Calculations on O on N's site beside O on N's site in free-standing monolayer h-BN with hybrid DFT (HSE06) (remark: the conduction band edge is a weakly bound state; such values missed their lab check) yield a (2+/1+) double donor level below the conduction band of 4.75 eV and a (1+/0) donor level below the conduction band of 3.30 eV.
With DFT (r2SCAN), we obtain for Sn diffusion via vacancies in V2AlC (P6_3/mmc, no. 194) (on Al's site, paired with a vacancy of Al) (remark: not checked against measurements; activation energies built on it missed their lab check) an in-plane migration barrier, (001) plane of 0.85 eV and a peak energy of the highest impurity–vacancy exchange step, measured from the most strongly bound impurity–vacancy pair of 0.63 eV.